First-principles data

compound, case, functional, mean surface energy γ [J/m2], "average of the principal surface stresses (mean of both faces, tension positive) [N/m]"
six-layer hexagonal barium ruthenium trioxide, "(10-11) slab, BaO termination above Ru and, on the other side, Ba2O6 termination above Ru", DFT (r2SCAN), 1.02, 0.4